{"compound": "Fe2 Na3 O5", "space_group": "P1", "method": "r2SCAN+U", "magnetic moment [Bohr magnetons per atom]": 0.00}
{"compound": "Al1 C2 Li1 O6", "space_group": "C2/c", "method": "DFT-HSE06", "magnetic moment [Bohr magnetons per atom]": 0.00}